- Pb2AlGa3O8 [P1]: r2SCAN meta-GGA (remark: doubtful: it includes the strain energy of another functional's geometry) energy of mixing from PbGa2O4 and PbAl2O4 in the Ama2 structure 3.190 meV/atom
- AlGaO₄Pb [#9]: GGA-PBEsol energy of mixing from PbGa2O4 and PbAl2O4 in the Ama2 structure 4.301 meV/atom